α-quartz SiO2 (P3221), Ge on Si's site, net spin 0 μB at charge 0 and 1 μB at charge -1 / HSE06 + one-dimensional multiphonon theory (remark: the same atoms are lower as another defect; one vibration describes it poorly; from an extrapolated curve; such values missed their lab check badly, and real capture can be far faster) / direct non-radiative multiphonon capture cross-section for electrons at 300 K, defect initially in charge state 0: 8.4e-20 cm² / direct non-radiative multiphonon capture cross-section for electrons at 150 K, defect initially in charge state 0: 2e-24 cm² / direct non-radiative multiphonon capture cross-section for electrons at 450 K, defect initially in charge state 0: 5.2e-18 cm² / Cn (300 K, direct multiphonon capture, defect charge q = 0 before capture): 1.4e-12 cm³/s / local Arrhenius activation energy of the electron-capture cross-section σn at about 300 K, trap charge 0 before capture: 0.31 eV
the gas-phase ligand exchange Rh(CH2CHCH2)(CO)2 + Si2H6 → RhH(CO)2 + CH2CHCH2SiH2SiH3 / r2SCAN-D4//ωB97X-D3(BJ) (remark: not checked against measurements; a lower saddle may exist) / ΔHTS (298 K, singlet, step 2 of 2, vs. separated reactants): 39.1 kJ/mol
decomposition of CH3NH* into CH3* + NH* on the Si-terminated (021) facet of TiSi2 in the C49 structure (cell axes a < c < b) / optB88-vdW//rev-vdW-DF2 (remark: the same calculation in rev-vdW-DF2 missed its lab check) / reaction barrier measured from the adsorbed reactant: 2.24 eV
bare Mo(110) slab, reaction MoCl5 → MoCl4* + Cl* at a full inhibitor layer of hexafluoroacetylacetone (enol) (bound by Hhfac → C5HO2F6* + ½ H2; 2.6 per nm²), less one molecule per cell,, at a gas pressure of 10 Pa, in a 1.54 nm² simulation cell / transition-state theory on optB88-vdW//r2SCAN+rVV10 (remark: not checked against measurements; an upper limit; with estimated vibrations) / log10 of the reactive sticking coefficient at 400 °C: 0.0
the gas-phase reaction W(C6H6)2 → W(C6H6) + C6H6 / optB88-vdW//PBE0-D3(BJ) (remark: not checked against measurements; a ground state's spin is unsure) / enthalpy change for the reaction at 298 K: 378.8 kJ/mol
gaseous SbEtCl2⁻, doublet, anion of: dichloro(ethyl)antimony / ωB97X-D3(BJ) / zero-point energy: 1.826 eV
the aqueous equilibrium [TaO(OH)3(H2O)2] + C6H5NO2 ⇌ [TaO(C6H4NO2)(OH)2(H2O)] + 2 H2O, ligand, in any protonation state: picolinate / PBE0-D3(BJ)/SMD//B3LYP-D4 with no outer waters (remark: not checked against measurements, and ωB97M-V/SMD's mean absolute error on binding constants is 8.1 log units) / decimal logarithm of the equilibrium constant K at 25 °C: 8.2
TiN(001)–monoclinic HfO2(010)–TiN(001) sandwich structure, O atom (bonded to 3 Hf at 1.99 to 2.15 Å; 2.6 Å from the defect's centre; 4.1 Å into the monoclinic HfO2(010) from the electrode's outer plane) at interstitial N (2.1 Å into the monoclinic HfO2(010) from the electrode's outer plane) in a stack / r2SCAN ΔSCF (remark: atoms' shifts narrowly missed their lab check; one small model of the interface; the stack has a lower, rebuilt form; includes a wider rearrangement of the stack; atoms move off their sites; the shift's zero is unsure by a few tenths of an eV) / O 1s XPS chemical shift relative to the average binding energy 3–5.5 Å from the metal electrode in defect-free monoclinic HfO2(010): -0.41 eV
tetragonal O2 Zr1 (P42/nmc, #137), lithium on the zirconium site (Li_Zr), at the chemical-potential limit giving the lowest formation energy, Δμ(Li) = -2.75 eV, Δμ(Zr) = -8.96 eV (elemental references) / r2SCAN with HSE06 band edges (remark: not checked against measurements) / defect formation energy of the +2 charge state for EF at the valence band edge: 1.95 eV / defect formation energy of the +1 charge state for EF at the valence band edge: 3.52 eV / defect formation energy of the 0 charge state for EF at the valence band edge: 4.67 eV / defect formation energy of the -1 charge state for EF at the valence band edge: 5.74 eV / defect formation energy of the -2 charge state for EF at the valence band edge: 7.95 eV / defect formation energy of the -3 charge state for EF at the valence band edge: 9.12 eV
monoclinic HfO2, interstitial titanium (Ti_i), charge -1, spin 1/2, about C1 symmetry, nucleus: Ti with 6 O at 2.05 to 2.64 Å and 3 Hf at 2.51 to 2.79 Å, part of the defect and with the most spin / HSE06 hybrid DFT (remark: transition-metal guests' couplings missed their lab check; much of the isotropic part may be the PAW potential's error; the orbital term is left out, and may be large) / smallest-magnitude principal value of the ⁴⁷Ti hyperfine tensor: -1.12 MHz / ⁴⁷Ti principal hyperfine coupling constant (intermediate in magnitude): -10.5 MHz / principal value of A(⁴⁷Ti) with the largest magnitude: -37.5 MHz / core contribution to A_iso(⁴⁷Ti): 20.9 MHz
beta-Ga2O3, lithium–vacancy defect pair (Li_Ga–V_O), ground-state configuration in each charge state / DD-r2SCAN (remark: the supercell may bias an open shell's anisotropy; not checked against measurements) / dΔE_f/dε for (001) in-plane biaxial strain (positive in tension), q = +1, εF = 0 at the VBM: -66 meV/% / linear coefficient of E_f(ε) for uniaxial stress in the [100] direction, ε > 0 in tension, charge state +1, εF at the VBM: 2 meV/%
O-deficient site (V_O) with added H close to the a-Al2O3/a-InGaZnO4 interface, in the amorphous InGaZnO4, 0.2 Å away from interface 1 / HISS (remark: one site in one model; one charge is only metastable; the passivant doesn't stay bonded at the defect; its depth differs with its charge; the same calculation in HSE06 missed its lab check) / Et − Ev (+3/+2), a-InGaZnO4: 4.68 eV